Calculated properties

tetragonal As1 Ba2 Ca4 P2 Sb1 (I4mm) by M06-SX (remark: doubtful: it includes the strain energy of another functional's geometry) -> energy of mixing from BaCa2PSb and BaCa2PAs in the P4mm structure 2.028 meV/atom